DFT results

Formula & Symmetry & Theory & Density of states within about 0.2 eV of the Fermi level [states/eV per atom] & Spin polarisation near the Fermi level [%] & Largest spin moment on one atom [μB] \\
\hline
monoclinic VPtSe4 & #12 & PBEsol & 0.428 & 62.32 & 1.265 \\